| formula | space group | case | theory | remark | result |
|---|---|---|---|---|---|
| Rb interstitial in a-SiO2 | - | EF = Eg/2 above the VBM | PBEsol on r2SCAN geometries | not checked against measurements; a learned potential made the glass | thermodynamically stable charge state 1 e |
| Bi interstitial in a-SiO2 | - | EF = Eg/2 above the VBM | PBEsol on r2SCAN geometries | not checked against measurements; a learned potential made the glass | thermodynamically stable charge state 1 e |
| an extra Rb atom in amorphous Al2O3 | - | Fermi level at mid-gap | PBEsol on r2SCAN geometries | not checked against measurements; a learned potential made the glass | thermodynamically stable charge state 1 e |
| Al interstitial in a-In2O3 | - | EF = Eg/2 above the VBM | r2SCAN+rVV10 on r2SCAN geometries | not checked against measurements; a learned potential made the glass | thermodynamically stable charge state 3 e |
| interstitial In atom in low-density a-SiO2 | - | EF = Eg/2 above the VBM | PBEsol on r2SCAN geometries | not checked against measurements; the glass is a bond-switching model | thermodynamically stable charge state 1 e |
| an extra Cd atom in amorphous SiO2 | - | Fermi level at mid-gap | r2SCAN | not checked against measurements; a learned potential made the glass; no lower charge was tried | thermodynamically stable charge state 0.00 e |
| an extra Zn atom in hydrogenated amorphous silicon carbonitride (SiCN:H) with 39% H | - | Fermi level at mid-gap | r2SCAN | not checked against measurements; the glass is a bond-switching model; no lower charge was tried | thermodynamically stable charge state 0.00 e |
| single interstitial K atom in a-SiOCN:H with 11% H | - | EF = Eg/2 above the VBM | DD-PBE0 on r2SCAN geometries | not checked against measurements; the glass is a bond-switching model | thermodynamically stable charge state 1 e |
| gallium arsenide (GaAs) | F-43m, #216 | Ni_i at the 90° As-core Shockley partial, Burgers vector 1/6⟨112⟩, line along ⟨110⟩, glide plane (111), core structure: glide set, with the double-period reconstruction, one defect per 16.0 Å of line | HSE06 on r2SCAN geometries | not checked against measurements | most stable charge state at the dislocation core with the Fermi level at mid-gap -1 e; equilibrium charge state q in the bulk for EF = E_VBM + Eg/2 0.00 e; (+1/0) transition level above the bulk valence band maximum for the defect in bulk material 0.60 eV |
| Zn interstitial in a-Ta2O5 | - | EF = Eg/2 above the VBM | r2SCAN+rVV10 on r2SCAN geometries | not checked against measurements; a learned potential made the glass | thermodynamically stable charge state 2 e |
| Zn interstitial in a-InGaZnO4 | - | EF = Eg/2 above the VBM | r2SCAN+rVV10 on r2SCAN geometries | not checked against measurements; a learned potential made the glass | thermodynamically stable charge state 2 e |
| silicon (Si) | Fd-3m, #227 | Ta on an interstitial site at the Frank sessile partial dislocation of interstitial type, Burgers vector 1/3⟨111⟩, line along ⟨110⟩, fault plane (111), core structure: 5/7 ring, with every atom fourfold, one defect per 15.4 Å of line | HSE06 on r2SCAN geometries | not checked against measurements | most stable charge state at the dislocation core with the Fermi level at mid-gap 0.00 e; equilibrium charge state q in the bulk for EF = E_VBM + Eg/2 0.00 e; +1/0 charge-state transition energy at the dislocation core, referenced to the bulk valence band edge 0.46 eV; (+2/+1) transition level above the bulk valence band maximum for the defect in bulk material 0.38 eV; (+1/0) transition level above the bulk valence band maximum for the defect in bulk material 0.55 eV; (0/-1) transition level above the bulk valence band maximum for the defect in bulk material 0.98 eV |
| a-SiOₓ, x = 1.75, with a single Zn interstitial | - | EF = Eg/2 above the VBM | r2SCAN | not checked against measurements; the glass is a bond-switching model; no lower charge was tried | thermodynamically stable charge state 0.00 e |
| an extra Ru atom in amorphous sp²-bonded BN | - | Fermi level at mid-gap | PBEsol on r2SCAN geometries | not checked against measurements; the glass is a bond-switching model; this method may prefer other sites | thermodynamically stable charge state 0.00 e |
| Co interstitial in a-HfO2 | - | EF = Eg/2 above the VBM | DD-PBE0 on r2SCAN geometries | not checked against measurements; a learned potential made the glass | thermodynamically stable charge state 2 e |
| an extra Ni atom in amorphous Si3N4 | - | Fermi level at mid-gap | PBEsol on r2SCAN geometries | not checked against measurements; a learned potential made the glass; the guest binds to a flaw of the glass in some cells; this method may prefer other sites | thermodynamically stable charge state 0.00 e |